Computed values

Crystal & Space group & System & Theory & Remark & Result \\
\hline
wurtzite GaN & P63mc & P on N's site next to P on N's site, charge +1, spin 1/2, about Cs symmetry, nucleus: Ga with 2 N at 1.87 Å and 2 P at 2.23 Å, 2.23 Å from the atom with the most spin & DFT-HSE06 & this charge is never the stable one; the isotropic part lacks core polarization & principal value of A(⁶⁹Ga) closest to zero -18.4 MHz; intermediate-magnitude principal value of the ⁶⁹Ga hyperfine tensor -97.8 MHz; ⁶⁹Ga principal hyperfine coupling constant (largest in magnitude) -102 MHz \\
InAl$_3$As$_4$ & P$\bar{4}$3m & substitutional Si on the Al site, alloy with an ordered atomic arrangement & DFT-HSE06 & this method missed its lab check & E(+1/−1) - E$_{VBM}$ 2.02 eV; E$_{CBM}$ - E(+1/−1) 0.13 eV \\